Calculated properties

formula  symmetry  case  method  result
aluminium diboride  -  slab model of the (10-11) surface, about 10 Å thick  PBEsol+SOC  electronic DOS in a window of about ±0.2 eV centered on the Fermi energy 0.099 states/eV per atom
ZrAuIn  P-62m  -  PBEsol  electronic DOS in a window of about ±0.2 eV centered on the Fermi energy 0.528 states/eV per atom; Voigt–Reuss–Hill shear modulus 56.00 GPa; Young's modulus (Voigt–Reuss–Hill average) 147.3 GPa; C11 205.9 GPa; C12 87.12 GPa; C13 111.3 GPa